DFT results

Compound & Case & Theory & Ground-state Bader charge of Mo [e] & q$_{Bader}$(Mo) with the core hole (hole charge included) [e] \\
\hline
Mo(110), with half a layer of O in threefold hollows (2×1) & surface Mo atom (bonded to 2 O and 10 Mo, and to N of the adsorbate; 1.1 Å below the adsorbate-free surface's top heavy atom) beside intact adsorbed benzotriazole, coverage 0.89 per nm² & r2SCAN on r2SCAN+rVV10 geometries & 0.78 & 0.32 \\